First-principles data

DFT-HSE06 gives a (10-10) film of BaGa5 (about 8 Å thick) (remark: doubtful) an average DOS within approximately ±0.2 eV of the Fermi level of 0.219 states/eV per atom.
HSE03 predicts that the (010) surface of SrCa2Te3 (Immm) (12.8 Å film) has a conduction band minimum below the vacuum level of 2.58 eV.
HSE06+D3 predicts that Cl_I in orthorhombic PtBr₂I₂ (Cmmm, #65) (1 of 10 replaced) has a lattice parameter a of 8.297 angstrom, a lattice parameter b of 9.186 angstrom, a c lattice constant of 3.914 angstrom, a doped-site bond distance d_avg, averaged over the 2 nearest neighbours of 2.417 angstrom and a ΔV/V (per-atom volumes) of -1.852 %.
DFT-r2SCAN predicts that the rhombohedral Pd₃Se₂ (0001) surface (R32, #155) (7.8 Å thin film) has an average DOS within approximately ±0.2 eV of the Fermi level of 0.925 states/eV per atom.
MACE-MPA-0 (machine-learned potential) predicts that orthorhombic Sr₃PtAlIn₂Sn₂ (Amm2, #38) has a heat of formation of -0.60 eV/atom.
PET-MAD-S 1.6 (machine-learned potential) gives V_Zn (q = 0) (site 3 of 3) in tetragonal CaZn₁₁ (I4₁/amd, #141) (Ca-rich case, periodic cell with 24 atoms) a ΔEf of 0.61 eV.
DFT-PBEsol gives Zr_Sc (4-fold site) in tetragonal Sc₅AgSe₈ (I-4m2, #119) (1 of 10 replaced) a calculated largest energy gap near the Fermi level of 1.061 eV and a calculated E_LUMO − E_HOMO of 0.000 eV.
DFT-r2SCAN predicts that Cr_Fe in tetragonal PdFeCl₄ (I-4, #82) (1 of 4 replaced) has a ΔE_sub of 0.09 eV.
DFT-HSE06 gives monoclinic HfZrFe₂Cu (Cc, #9) an average DOS within approximately ±0.4 eV of the Fermi level of 0.507 states/eV per atom.
DFT-r2SCAN predicts that the (110) surface of VHfTaC3 (I4mm) (8.8 Å film) has a mean nearest-neighbor separation of 2.101 angstrom, a slab thickness between the outermost nuclei of 6.791 angstrom and a minimum atomic pair distance r_min of 1.937 angstrom.
DFT-HSE06 predicts that monoclinic Ba₄Au₂S₄BrCl (P2/m, #10) (remark: doubtful: it includes the strain energy of another functional's geometry) has an enthalpy of mixing ΔH_mix from the R-3m end members Ba₂AuS₂Br and Ba₂AuS₂Cl of 20.37 meV atom⁻¹.
SCAN+rVV10 predicts that the (100) surface of SrTiIr (P4/nmm) (8.6 Å film) has an average DOS within approximately ±0.2 eV of the Fermi level of 0.971 states/eV per atom.